Calculated properties

At the PET-OMat-S (machine-learned potential) level, the (100) surface of LaScAl2O6 (Imm2) (7.9 Å film) (remark: doubtful: the cell's symmetry or starting geometry may have kept it from a lower structure) shows a surface energy per unit area of 1.45 J m-2. At the DFT-r2SCAN level, a (010) slab of Sc4AlN5 (Immm, no. 71) (t_film = 8.9 Å) shows an electron affinity χ of 3.03 eV.